First-principles data

[DFT (PBEsol)] InScAl6N8 [P3m1]: volume per atom = 11.5 Å³ per atom
[rVV10] ZnSr2I6 [C2/m, monoclinic]: average electron effective mass = 0.46 m₀
[HSE06 hybrid DFT] PdTaGeSi [Pmn2_1, orthorhombic]: Debye temperature from elastic wave velocities = 287.0 K
[r2SCAN meta-GGA] ScInN2 [Pmmn], -1% uniaxial strain along [001]: E_strained − E_unstrained = 1.258 meV/atom, uniaxial stress σ (positive in tension) = -3.167 GPa
[vdW-DF-cx] Ni2CuSn [I4/mmm]: electronic DOS in a window of about ±0.2 eV centered on the Fermi energy = 0.598 states/eV per atom, ⟨vF⟩ = 5.020 10⁵ m/s
[HSE06 hybrid DFT] NaZnAsO4 (sodium zinc arsenate) [I-4, tetragonal], -1% uniaxial strain along [100]: calculated Eg = 4.99 eV
[DFT (PBEsol)] TiLi2N2 [P-3m1, trigonal]: volume per atom = 8.7 Å³ per atom
[rVV10] Cu3Ta [Pm-3m, cubic]: volume per atom = 14.1 Å³ per atom